Calculated properties

hydroxylated m-ZrO2(-111) surface (4.5 bridging OH/nm²), full inhibitor layer of butanethiol (bound by BuSH + OH* → C4H9S* + H2O), lateral cell area 1.33 nm², 3.0 molecules per square nanometre / ωB97M-V//r²SCAN+rVV10 (remark: r2SCAN+rVV10 missed its lab check on layers' densities and losses) / average ΔE of reaction per molecule: -0.29 eV / reaction energy for re-adsorption of the most weakly bound molecule: -0.06 eV
a-In–Ga–Zn–O with cation ratio In:Ga:Zn = 1:3:6, Ga atom (neighbours O at 1.86, 1.87 and 1.93 Å; nearest metal Zn at 3.03 Å; 1.75 Å from the defect) with the most spin in its sphere at an O vacancy (charge +1; the missing O was bonded to 2 Ga and 1 Zn; nearest metals Ga at 1.7 Å, Zn at 2.6 Å, Zn at 3.1 Å, Ga at 3.2 Å and Zn at 3.5 Å) / LAK on r²SCAN geometries (remark: a learned potential made the glass; this form is never the stable one in HSE06) / s-projected atomic spin population (PAW sphere): 0.171 electrons / on-site p spin magnetisation within the PAW radius: 0.121 electrons / d-orbital spin population in the atom's PAW sphere: -0.003 electrons
gaseous RhH(EtCp)(NH2)(CO) / ωB97X-D3(BJ) / μ_tot: 1.84 D
N1 Sn3 Zr5 [P6_3/mcm] / DFT (r2SCAN) / lattice constant a: 8.450 Å / c lattice constant: 5.783 Å
the second transition state in the aqueous cleavage of the Si-N bond of Si(NH2)2-NH in the ring Si(NH2)2NH(SiH2NH) (a cluster model of silicon nitride) by F⁻, 3 further explicit waters, etchant at 1 mol/L, associative path; at this point: H transfer / B3LYP-D4/C-PCM / length of the Si–N bond to the leaving group: 2.012 Å / magnitude of the imaginary wavenumber: 1034 cm^-1
the first transition state in the aqueous cleavage of the Si-N bond of Si(OPO(OH)2)(OH)2-NHSiH3 (a cluster model of nitride in phosphoric acid) by water (helped by H3PO4), 3 further explicit waters, etchant at 1 mol/L, associative path; at this point: Si-O forms / ωB97M-V/SMD//B3LYP-D4 / bond order (Wiberg) of the Si–N linkage to the departing fragment: 0.52 / central Si atomic charge (IAO): 1.89 e / IAO charge on the leaving N: -0.95 e / bond order (Wiberg) of the nascent Si–O bond: 0.19
a-HfO2 functionalized with OH at 6.7 groups/nm², surface Hf atom (bonded to 6 O, and to N of the adsorbate; 3.2 Å below the adsorbate-free surface's top heavy atom) beside intact adsorbed pyridine, coverage = 0.84/nm2 / HSE06 ΔSCF on r²SCAN+rVV10 geometries (remark: its lab check passed, but had no case like this; one small patch, and a learned potential made the glass; its calibration, in a metal, may not carry over; less sure for a transition metal in a compound) / Hf 4f7/2 core-level binding energy (CLBE, from the surface's pre-adsorption vacuum level, aligned to one measured peak): 20.77 eV
pair of neutral Ba and Hf atoms in vacuum, lowest electronic state obtained, classical binary collision, repulsive part of the potential only, barium on hafnium at rest, incident energy in the lab frame / scalar-relativistic r²SCAN (remark: not checked against measurements) / nuclear contribution to the stopping cross section at 177 eV: 506 eV Å² / nuclear contribution to the stopping cross section at 531 eV: 974 eV Å² / nuclear contribution to the stopping cross section at 1769 eV: 1850 eV Å² / nuclear contribution to the stopping cross section at 5308 eV: 3120 eV Å²
amorphous Si3N4 surface with 4.3 F/nm² and 4.3 NH/nm², etch step (*N)SiF3 + H(g) → *N• + SiHF3(g) (H• breaking the last Si-N back bond, from the Si side; once the site has reacted with 2 HF), at a site with one Si that starts bonded to F at 1.57, F at 1.58, F at 1.58 and N at 1.67 Å, whose 1.67 Å bond breaks, 1.16 nm² cell / RPBE//r²SCAN+rVV10 (remark: not checked against measurements; one patch of a glass that a learned potential made; one site of one small amorphous model; the surface is metastable, as it has a lower form) / adsorption energy E_ads before reaction (negative = exothermic): -0.04 eV
MgO [Fm-3m], vacancy of Mg, charge 0, spin 1, about D4h symmetry, nucleus: Mg with 6 O at 2.04 to 2.14 Å, 2.14 Å from the atom with the most spin, mean of 8 alike / hybrid DFT (HSE06) (remark: HSE06, which gave the structure, may spread the hole too far; the isotropic part lacks core polarization) / ²⁵Mg HFC principal component Aii (smallest in magnitude): 0.93 MHz / intermediate-magnitude principal value of the ²⁵Mg hyperfine tensor: 1.22 MHz / ²⁵Mg principal hyperfine coupling constant of largest magnitude: 1.28 MHz
clean Ru(0001) surface, (2,4-dimethylpentadienyl)(ethylcyclopentadienyl)ruthenium adsorbed on a full inhibitor layer of 3-hexyne (bound by hexyne → C6H9* + ½ H2; 3.2 per nm²), less one molecule per cell,, 1.57 nm² supercell / rev-vdW-DF2//r²SCAN+rVV10 (remark: not checked against measurements) / adsorption energy for molecular (undissociated) adsorption, negative if favorable: -0.54 eV
Ga dangling bond (backed by three N) with Ge in place of the Ga near the interface of SiO2 on the polar faces of GaN, depth 0.7 Å in the GaN, Ga-polar (0001) face against SiO2, interface 1 / DFT (r2SCAN) (remark: one site in one model; not checked against measurements) / passivation reaction energy (negative if exothermic) exchanging atoms with Ge and α-Ga (Fermi level at mid-gap of GaN): 1.1 eV
gas-phase oxidative addition WCp2 + H2 → WH2Cp2 / ωB97M-V//ωB97X-D3(BJ) (remark: spin-contaminated) / quantum tunnelling correction factor at 100 °C from the Eckart model for the singlet pathway's highest transition state: 1.1 / quantum tunnelling correction factor at 200 °C from the Eckart model for the singlet pathway's highest transition state: 1.1 / quantum tunnelling correction factor at 300 °C from the Eckart model for the singlet pathway's highest transition state: 1 / quantum tunnelling correction factor at 400 °C from the Eckart model for the singlet pathway's highest transition state: 1
α-cristobalite SiO2(101) with 4.9 single Si-OH groups per nm², reaction Zr-O-H* + Hf(NMe2)4 → Zr-O-Hf(NMe2)3* + HNMe2 (next cycle's ligand exchange; following O-H* + ZrCl4 → O-ZrCl3* + HCl and then O-ZrCl3* + H2O → O-ZrCl2(OH)* + HCl and then O-ZrCl2(OH)* + H2O → O-ZrCl(OH)2* + HCl and then O-ZrCl(OH)2* + H2O → O-Zr(OH)3* + HCl; the grafted Zr is bonded to one O and one OH of the surface), 1.63 nm² surface cell / RPBE//r²SCAN+rVV10 (remark: not checked against measurements) / E_ads before reaction (negative = bound): 0.23 eV / E_rxn (separated products vs. separated reactants): -0.33 eV / ΔE_rxn from the separated reactants to the separated products, at the most favourable site found: -0.53 eV / energy of the adsorbed products relative to the separated reactants, before desorption: -0.70 eV / energy required to desorb the gaseous product: 0.37 eV
Si adatom overlayer on Ni(111), surface cell area 0.85 nm² / r²SCAN+rVV10//rev-vdW-DF2 (remark: not checked against measurements) / average formation energy per adsorbed species at 1.2 per square nanometre, relative to SiH4 and H2 in the gas phase: -0.66 eV / average formation energy per adsorbed species at 11.8 per square nanometre, relative to SiH4 and H2 in the gas phase: -1.00 eV / average formation energy per adsorbed species at 13.0 per square nanometre, relative to SiH4 and H2 in the gas phase: -0.94 eV / average formation energy per adsorbed species at 14.2 per square nanometre, relative to SiH4 and H2 in the gas phase: -0.91 eV / average formation energy per adsorbed species at 18.9 per square nanometre, relative to SiH4 and H2 in the gas phase: -0.57 eV
a-Al2O3 functionalized with OH at 7.2 groups/nm², surface O atom (bonded to H and Al, and to W of the adsorbate; level with the adsorbate-free surface's top heavy atom) beside intact adsorbed WOCl4, coverage = 0.90/nm2 / PBEsol ΔSCF on r²SCAN+rVV10 geometries (remark: its lab check passed, but had no case like this; one small patch, and a learned potential made the glass; the surface is metastable, as it has a lower form; a bond of the surface opens) / O 1s core-level binding energy (CLBE, from the surface's pre-adsorption vacuum level, aligned to one measured peak): 537.14 eV / O 1s binding energy shift relative to the substrate peak: 1.10 eV
clean W(110) surface, TiCl4 adsorbed, 1.13 nm² supercell / transition-state theory on r²SCAN+rVV10 / Arrhenius activation energy Ea,des for desorption of the intact molecule, T = 250 °C: 3.68 eV / log10 of the desorption prefactor of the molecularly adsorbed species in s⁻¹ at 250 °C: 17.4 / log10(k_des/s⁻¹) for molecular desorption at 150 °C: -26.5 / log10(k_des/s⁻¹) for molecular desorption at 250 °C: -18.1 / log10(k_des/s⁻¹) for molecular desorption at 350 °C: -12.4 / log10(k_des/s⁻¹) for molecular desorption at 450 °C: -8.4
pair of neutral Ni and Hf atoms in vacuum, pair energy minus the sum of the isolated-atom energies, lowest state found / scalar-relativistic Hartree-Fock (remark: not checked against measurements; lacks spin-orbit coupling, which matters here) / potential energy of interaction with the atoms 1 Å apart: 133.7 eV / potential energy of interaction with the atoms 1.1 Å apart: 81.58 eV / potential energy of interaction with the atoms 1.2 Å apart: 50.55 eV / potential energy of interaction with the atoms 1.3 Å apart: 32.04 eV / potential energy of interaction with the atoms 1.4 Å apart: 21.12 eV / potential energy of interaction with the atoms 1.5 Å apart: 14.51 eV
dimerized Si(100)-(2×1), θ(H) = 1 ML, one H on every dimer atom, reaction Si-H* + MoO2Cl2 → Si-MoO2Cl* + HCl (ligand exchange on a hydrogen-ended surface), 1.18 nm² surface cell / r²SCAN+rVV10 / r(Mo-Si), bond formed, in the product geometry: 2.55 Å
zinc-blende SiGe [F-43m], complex of a C substitutional on Si and a Si vacancy defect, ordered compound, not a random alloy, M_tot(q = -1) = 1 μB, M_tot(q = -2) = 0 μB / DFT (r2SCAN) (remark: the spin is unsure; the same atoms are lower as another defect; from an extrapolated curve; such barriers missed their lab check, and real ones can be far lower) / classical barrier for electron capture at charge state -1 (configuration-coordinate diagram): 0.03 eV / hole capture barrier Eb (classical, CCD, initial charge state q = -2): 0.67 eV
reaction 5 MoO2Br2(g) + 4 Si2Cl6(g) + 17 H2(g) → Mo5Si3(s) + 5 SiBr2Cl2(g) + 14 HCl(g) + 10 H2O(g) / CCSD(T) with measured sublimation enthalpies and rev-vdW-DF2's formation energy of the solid / ΔH_rxn(298 K): -3.21 eV
fluorinated β-Ga2O3(010), with 11.6 F per nm², ligand transfer F* + CCl4 → Cl* + CFCl3, which hands Cl to a top Ga atom (originally bonded to 3 F and 2 O), 1.37 nm² cell / r²SCAN+rVV10 (remark: the surface is metastable, as it has a lower form) / zero-point correction to the adsorption energy before reaction: 0.02 eV
amorphous In2O3 with one O atom replaced by N, 4-fold O site, pre-defect In–O distances 2.12/2.12/2.18/2.25 Å / HSE06 (relaxed in HSE06) (remark: a learned potential made the glass; not checked against measurements, and a related check on crystals missed; one site in one model) / trap depth Ec − Et (+1/0): 0.25 eV / trap depth Ec − Et (0/-1): 1.09 eV / trap level Et − Ev (+1/-1): 1.47 eV / trap level Et − Ev (+1/0): 1.89 eV / trap level Et − Ev (0/-1): 1.05 eV
pristine Ru(0001) against a methylated amorphous SiO2 model of SiOCH bearing 2.8 Si-CH3 and 1.4 OH groups per nm², initial uptake of bis(ethylcyclopentadienyl)ruthenium after the inhibitor N,N-dimethylaniline (100 Pa; a layer with a one-molecule gap in each cell wherever it stays), at 10 Pa precursor / transition-state theory on r²SCAN+rVV10 (no better than guessing on published processes) (remark: this method missed its lab check on sticking probabilities; first steps on ideal surfaces, not a film's selectivity; one patch of a glass that a learned potential made; the limits are for a further step that takes 1 s or no time; the slab may have a lower form; this approach missed its lab check on selectivity; uptake on Ru(0001) is rough; uptake on SiOCH may be too high) / log10 uptake-rate ratio, Ru(0001) over SiOCH, at 150 °C (lower bound): 18.8 / upper limit of log10(R_Ru(0001)/R_SiOCH) for uptake at 150 °C: 22.8